Calculated properties

crystal, system, functional, remark, cut-off frequency below which phonon modes account for 50% of the lattice heat conduction [THz], MFP at the 50% point of the phonon thermal conductivity accumulation function [nm]
bixbyite indium sesquioxide, "erbium atom occupying an indium lattice site, In site with C2 symmetry, charge state +2, free-carrier scattering neglected, defect concentration 1 × 10²⁰ cm⁻³, at 300 K, within the RTA", r²SCAN + T-matrix and Boltzmann transport, this method missed its lab check on dopants that give free carriers; the defect's scattering is probably a little low, 1.3, 160